amorphous La0.53Ta0.27Al0.15Hf0.05O1.8 | DFT-r2SCAN (remark: a learned potential made the glass) | static k value 19.5
amorphous La56Sr44 oxide | DFT-r2SCAN (remark: a learned potential made the glass) | static k value 19.3